DFT results

r2SCAN+U+rVV10 run on Mn3Fe4V6O24 [P-1] finished: lowest optical vibration at Γ = 89 cm⁻¹
r2SCAN+rVV10 run on Ca3ZnTe4 [P-43m] finished: lowest optical vibration at Γ = 35 cm⁻¹, highest vibration at Γ, with the longitudinal shift = 229 cm⁻¹, mean frequency of the polar vibrations = 169 cm⁻¹
r2SCAN+rVV10 run on wurtzite GaN [P6_3mc] finished: lowest optical vibration at Γ = 141 cm⁻¹, highest vibration at Γ, with the longitudinal shift = 744 cm⁻¹, mean frequency of the polar vibrations = 550 cm⁻¹
r2SCAN+rVV10 run on SiTeS [P2_1/c] finished: lowest optical vibration at Γ = 43 cm⁻¹, highest vibration at Γ, with the longitudinal shift = 573 cm⁻¹, static permittivity across the layers = 5.28
r2SCAN run on Mn4O7 [P-1] finished: lowest optical vibration at Γ = 148 cm⁻¹
r2SCAN+U run on Fe15O16 [P1] finished: lowest optical vibration at Γ = 86 cm⁻¹
r2SCAN+U run on Bi2MgMnO6 [R3] finished: lowest optical vibration at Γ = 80 cm⁻¹
r2SCAN+U run on BaNi4O8 [R-3m] finished: lowest optical vibration at Γ = 65 cm⁻¹
r2SCAN run on RbGdZnO3 [Cmcm] finished: lowest optical vibration at Γ = -21 cm⁻¹
r2SCAN+U run on FeTiO3 [Cc] finished: lowest optical vibration at Γ = 170 cm⁻¹
r2SCAN+U run on Ca2Ni(OH)6 [P2_1/c] finished: lowest optical vibration at Γ = 90 cm⁻¹
r2SCAN+U run on Li8CoO6 [P63cm] finished: lowest optical vibration at Γ = 120 cm⁻¹
r2SCAN run on PbNi2V2O8 [I4_1cd] finished: lowest optical vibration at Γ = 56 cm⁻¹
r2SCAN+rVV10 run on BeTe [F-43m] finished: lowest optical vibration at Γ = 463 cm⁻¹, highest vibration at Γ, with the longitudinal shift = 502 cm⁻¹
r2SCAN run on Gd2InSbO7 [Imma] finished: lowest optical vibration at Γ = 39 cm⁻¹
r2SCAN+U run on AgFeV2O7 [P-1] finished: lowest optical vibration at Γ = 47 cm⁻¹
r2SCAN+rVV10 run on Ag2SiTe2Se [Cmc2_1] finished: lowest optical vibration at Γ = 20 cm⁻¹, highest vibration at Γ, with the longitudinal shift = 392 cm⁻¹, largest principal static permittivity = 13.5
r2SCAN run on Rh2HfSi [Fm-3m] finished: lowest optical vibration at Γ = -11 cm⁻¹, highest vibration at Γ, without the longitudinal shift = 222 cm⁻¹
r2SCAN run on CuMg2V2O8 [P2_1/c] finished: lowest optical vibration at Γ = 117 cm⁻¹
r2SCAN+U run on CuV2O6 [P-1] finished: lowest optical vibration at Γ = 106 cm⁻¹
r2SCAN+rVV10 run on Mg3ZnO4 [Cm] finished: lowest optical vibration at Γ = 136 cm⁻¹, highest vibration at Γ, with the longitudinal shift = 708 cm⁻¹